Calculated properties

Task: estimate the LDA result for a (001) slab of Al2 Ni1 Sc1 (about 13 Å thick, with Sn for the outermost Al).
Answer: workfunction 4.69 eV

Task: estimate the HSE result for the Pt1 Rh1 Sc1 Y1(110) surface [P4mm] (9.4 Å film) (remark: doubtful: it includes the strain energy of another functional's geometry).
Answer: E_surf 1.20 J/m²

Task: estimate the LDA result for Na substituting for Sn in A15 Nb3Sn [Pm-3n] (25% Na).
Answer: density of states N(E) averaged over approximately E_F ± 0.4 eV 1.234 states/eV per atom

Q: What does optB86b-vdW give for Cu4 Ni5 Pd3 Sn4 [Pmmm] (remark: doubtful: it includes the strain energy of another functional's geometry)?
A: The alloy formation enthalpy from the Pmmm parent compounds Pd2CuSn and Ni2CuSn is 21.65 meV/atom.

Task: estimate the r²SCAN result for vanadium substituting for chromium in Cr1 Mg1 Pd6 [Pmmm] (1 in 4).
Answer: density of states N(E) averaged over approximately E_F ± 0.4 eV 0.893 states/eV per atom, spin polarisation in the vicinity of the Fermi level -1.84 % and largest atomic spin magnetic moment 3.485 μB

Task: estimate the r2SCAN+rVV10 result for the Sb1 Se4 Sn2(100) surface [Fdd2] (3.5 Å film).
Answer: density of states N(E) averaged over approximately E_F ± 0.2 eV 0.378 states/eV per atom

Task: estimate the GGA-PBEsol result for Ga1 O7 Sc1 Si2 [C2] (remark: doubtful: the cell and its end members may not have kept one structure).
Answer: alloy formation enthalpy from the C2/m parent compounds Sc2Si2O7 and Ga2Si2O7 5.253 meV/atom

Task: estimate the r2SCAN+SOC result for a neutral Al vacancy in SrMgIn2Al [I-4m2] (25-atom cell, from the pure elements) (remark: doubtful: it includes the strain energy of another functional's geometry).
Answer: formation enthalpy 1.43 eV

Task: estimate the r²SCAN result for Tm2Pd2In [P4/mbm].
Answer: volume per atom 21.7 Å³ per atom

Task: estimate the r²SCAN result for NbMnAs [P-62m] (remark: not the ground state).
Answer: lattice constant a 6.616 Å and unit-cell parameter c 3.663 Å

Task: estimate the HSE result for the Fe2 Mn1 Ni1(11-20) surface [P3m1] (6.1 Å film).
Answer: computed bandgap 0.00 eV

Task: estimate the SOGGA result for the Ba1 Ca4 Sr8(100) surface [I4/m] (7.4 Å film) (remark: doubtful: it includes the strain energy of another functional's geometry).
Answer: E_surf 0.48 J/m²